DFT results

According to r2SCAN meta-GGA, Al (space group Fm$\bar{3}$m, no. 225) (under hydrostatic tension) has a d(Al–Al) of the most stretched bond at a mean linear strain of 10% of 3.102 Å, a d(Al–Al) of the most stretched bond at a mean linear strain of 12% of 3.158 Å, a d(Al–Al) of the most stretched bond at a mean linear strain of 14% of 3.215 Å and a d(Al–Al) of the most stretched bond at a mean linear strain of 16% of 3.271 Å.